* surface decomposition of CH₃* to CH₂* + H* on the Si termination of tetragonal-phase WSi₂(112): optB88-vdW//rev-vdW-DF2 (remark: not checked against measurements; the surface itself rearranges) ΔE_rxn (species adsorbed separately) 0.42 eV
* SiO₂(101) surface in the α-cristobalite phase with a silanol number of 4.9 OH/nm² (single silanols), etch step (*O)2HfF2 + HF(g) → (*O)HfF3 + *OH (HF breaking the Hf-O back bond; once the site has reacted with 1 HF; Hf in place of the reacting Si atom; the site also has a dative bond to *OH), 1.63 nm² cell: HSE06-D3(BJ)//r2SCAN+rVV10 (remark: not checked against measurements; other bonds change too) energy of reaction from isolated reactants to product at the most favorable site sampled -0.54 eV